Calculated properties

* Ag2LiNaO2 (C2/c), neutral lithium monovacancy (V_Li), 24-atom cell, from the pure elements: DFT (r2SCAN) (remark: doubtful: it includes the strain energy of another functional's geometry) energy of formation 3.89 eV
* AsIn2Sb (P3m1), neutral arsenic antisite on the antimony site (As_Sb), 36-atom cell, from the pure elements: DFT-PBEsol (remark: doubtful) energy of formation -0.29 eV